Simulation summary

natively oxidized Cu (modeled by Cu<sub>2</sub>O(100), 5.6 μ-OH/nm²) vs amorphous SiO<sub>2</sub> (4.1 OH/nm²), initial uptake of tetrakis(dimethylamido)molybdenum with no inhibitor, 10 Pa precursor partial pressure; transition-state theory on r2SCAN+rVV10 (no better than guessing on published processes) (remark: this method missed its lab check on sticking probabilities; first steps on ideal surfaces, not a film's selectivity; one patch of a glass that a learned potential made; the slab has a lower form; this approach missed its lab check on selectivity; uptake on SiO2 may be too high); log10 of the uptake rate ratio, surface-oxidized Cu versus SiO<sub>2</sub>, 150 °C: 0.0; log10 of the uptake rate ratio, surface-oxidized Cu versus SiO<sub>2</sub>, 250 °C: -0.8; log10 of the uptake rate ratio, surface-oxidized Cu versus SiO<sub>2</sub>, 350 °C: -1.7